We ran r2SCAN+rVV10 on tetragonal Pb$_2$IF$_3$ in P4/nmm and found that its mean atomic volume is 22 Å^3/atom.
When Na3H2 in Pm-3m is calculated with r2SCAN meta-GGA, the net magnetization is 0.2 μB per atom.
When orthorhombic NaIn$_2$ in Cmcm is calculated with GGA-PBEsol, the phonon-limited resistivity along the most conductive direction at room temperature is 17.59 micro-ohm cm, the ρ$_{max}$/ρ$_{min}$ over crystal directions is 4.71, the resistivity due to phonon scattering at 77 K, calculated with Ziman's formula is 7.35 micro-ohm cm, the temperature coefficient of resistivity (TCR) due to electron-phonon scattering at room temperature is 0.338 % per K, the electron momentum relaxation time at room temperature (Drude model) is 7.6 fs and the PBEsol plasma energy is 4.52 eV.
When trigonal KNa$_2$I$_3$O$_9$ in P3c1 (element: K) is calculated with a learned potential, harmonic, on a structure that the potential relaxed and DFT didn't, the minimum optical mode frequency at Γ from a machine-learning force field (MLFF, imaginary modes negative) is 42 cm^-1, the ML-potential frequency of the top Gamma-point phonon excluding the LO shift is 817 cm^-1, the minimum phonon frequency over cell-doubling q-points with a machine-learned interatomic potential (negative values denote imaginary frequencies) is 23 cm^-1, the wavenumber of the largest imaginary mode from a machine-learned force field (written as negative, 0 if absent) is 0 cm^-1, the upper limit of the phonon spectrum predicted by an ML potential is 850 cm^-1 and the average vibrational frequency calculated with a machine-learned force field is 306 cm^-1.
When CuCoO2 in P63/mmc is calculated with r2SCAN+U, the computed E$_g$^dir is 1.96 eV.
When cubic Nb$_3$Re in Fm$\bar{3}$m is calculated with phonons alone in r2SCAN, at 300 K, the electron MFP at room temperature from r²SCAN is 11.1 nm.
When tetragonal Zn$_2$GeSiAs$_4$ in I$\bar{4}$ is calculated with HSE06 hybrid DFT, the computed energy band gap is 1.4 eV.
When MgZrRu2 in Fm-3m is calculated with r2SCAN+rVV10, the mean atomic volume is 16 Å^3/atom.
When orthorhombic calcium azide (Ca(N$_3$)$_2$) in Fddd is calculated with HSE06 hybrid DFT, the heat of formation is -0.1 eV per atom. Experimentally, it has a formation enthalpy of 3.5 kcal/mol (298 K).
When cubic PtGeS in P2$_1$3 is calculated with r2SCAN+rVV10, the mass per unit volume is 9.79 g/cc and the cohesive energy of the solid is 5.09 eV per atom.
When tetragonal Ni$_5$InP in P4/mmm is calculated with r2SCAN meta-GGA, the mass per unit volume is 8.59 g/cc, the energy above the lowest-energy combination of other phases is -2 meV/atom, the cohesive energy of the solid is 4.48 eV per atom and the density of states at the Fermi energy is 0.20 per eV per atom.
When rhombohedral barium zirconium borate (BaZr(BO$_3$)$_2$) in R$\bar{3}$ is calculated with r2SCAN, fully quasi-harmonic, the r2SCAN full-QHA average linear CTE at room temperature is 4.8 ×10⁻⁶ K⁻¹.
We ran HSE06 hybrid DFT on NaSbSe2 in C2/c and found that its computed energy band gap is 1.1 eV. As measured, NaSbSe2 (Fm-3m) has a band gap of 1.3 eV (298 K, approximate).
We ran a calculation of effective masses (r2SCAN on HSE06's structure, without spin-orbit coupling) on rhombohedral MgCdTi$_2$O$_6$ in R3 and found that its minimum eigenvalue of the hole effective-mass tensor is 1.39 m_0, its m$_h$* along the heaviest direction is 2.40 m_0, its VB1–VB2 splitting at the VBM is 0.27 eV, its minimum CB to CB+1 separation ΔE$_{min}$ around the CBM is 0.14 eV and its minimum energy spacing between the highest and second-highest valence bands near the band edge is 0.04 eV.
When tetragonal SrAl$_7$P in I4mm is calculated with r2SCAN meta-GGA, the net magnetization is 0.0 μB per atom.
We ran at 1064 nm, PBE carried to HSE06's gap by Miller's rule on trigonal RbSn(CO$_3$)F in P3m1 (wavelength: 1064) and found that its largest effective NLO coefficient among phase-matching directions at 1064 nm is 5.78 pm/V, its phase-matched figure of merit d_eff²/n³ at 1064 nm is 5.747 pm²/V², its powder SHG coefficient at 1064 nm is 4.60 pm/V and its max. d$_{SHG}$ (all polarizations parallel, λ = 1064 nm) is 6.44 pm/V.
When rhombohedral Li$_4$Pb$_2$Si$_3$O$_{12}$ in R$\bar{3}$c is calculated with r2SCAN meta-GGA, the electron density-of-states effective mass is 0.53 m_0, the effective electron mass m$_n$* in the direction of lowest mass is 0.53 m_0, the m*$_e$ along the heaviest axis is 0.59 m_0, the energy of the next band above the CBM at the same k-point, relative to the CBM is 0.48 eV, the density of states effective mass of holes m$_{dh}$ is 3.36 m_0 and the minimum eigenvalue of the hole effective-mass tensor is 2.63 m_0.
We ran r2SCAN+rVV10 on trigonal Li$_2$CeP$_2$ in P$\bar{3}$m1 and found that its mass per unit volume is 3.64 g/cc, its energy above the lowest-energy combination of other phases is 14 meV/atom and its cohesive energy of the solid is 4.06 eV per atom. When it is measured, the density is 3.45 g/cm³ (hexagonal, X-ray density, X-ray diffraction).
We ran r2SCAN+rVV10 on Cu2CdSiS4 in Pmn21 and found that its heat of formation is -0.6 eV per atom.
We ran r2SCAN meta-GGA on orthorhombic ScPtZn in Cmcm and found that its ρ(300 K) is 15 micro-ohm cm.
We ran r2SCAN+rVV10 on hexagonal La$_3$ZrBi$_2$Sb$_3$ in P6$_3$/mcm and found that its mean atomic volume is 29 Å^3/atom.
We ran r2SCAN, averaged at 300 K on monoclinic Li$_2$Sn$_2$O$_5$ in C2/m and found that its avg. m$_h$* is 3.62 m_0.
When rutile-type chromium dioxide is calculated with r2SCAN+U, the heat of formation is -2.1 eV per atom. When it is measured, the formation enthalpy is -582.8 kJ/mol (298 K).
We ran the Bethe-Salpeter equation (on r2SCAN's bands) on monoclinic Al(NH$_3$)$_2$I$_3$ in C2/m and found that its first bright exciton's total oscillator strength is 0.56 per nm³, its singlet–triplet exchange splitting of the lowest exciton is 302.7 meV, its oscillator strength f of the lowest-energy bright exciton, maximized over light polarization is 1.7 per nm³, its S$_1$ exciton binding energy (BSE) is 0.813 eV and its energy of the first bright exciton relative to the lowest singlet exciton is 0.000 meV.
We ran r2SCAN, from the optical spectrum on rhombohedral Li$_{15}$Cu$_8$As$_6$ in R$\bar{3}$m (wavelength: 633, thickness: 10) and found that its conduction-electron plasma energy is 1.96 eV.
When cubic TcGe in P2$_1$3 is calculated with GGA-PBEsol, the 300 K nanowire resistivity for a square cross section 8 nm on a side is 89.6 micro-ohm cm.
When hexagonal Ti$_3$Re$_3$Si$_2$P in P$\bar{6}$2m is calculated with GGA-PBE, the heat of formation is -0.8 eV per atom.
When hexagonal Ti$_3$Ir$_2$PdGa$_3$ in P$\bar{6}$2m is calculated with r2SCAN meta-GGA, the net magnetization is 0.0 μB per atom.
We ran r2SCAN+rVV10 on rhombohedral Ge$_3$(BO$_3$)$_2$ in R$\bar{3}$c and found that its m$_h$* along the heaviest direction is 8.76 m_0, its VB1–VB2 splitting at the VBM is 0.20 eV, its minimum CB to CB+1 separation ΔE$_{min}$ around the CBM is 0.00 eV, its minimum energy spacing between the highest and second-highest valence bands near the band edge is 0.00 eV, its magnitude of the exchange splitting of the conduction band edge is 0.00 eV and its absolute VBM offset between spin channels is 0.00 eV.
We ran r2SCAN+rVV10 on antifluorite sodium telluride and found that its pressure coefficient of the mean refractive index is 5.20 10⁻³ per GPa, its stress-optical constant C$_{max}$ is 10.34 per TPa, its largest longitudinal-mode acousto-optic figure of merit is 1.35 10⁻¹⁵ s³/kg and its maximum Brillouin figure of merit n⁷p²/(ρv) is 34.0 10⁻⁹ m² s/kg.
When Li3Ir in Fm-3m is calculated with r2SCAN meta-GGA, the mean atomic volume is 13 Å^3/atom.
When hexagonal BaHgO$_2$ in P6$_3$22 is calculated with HSE06 hybrid DFT, the computed energy band gap is 3.8 eV.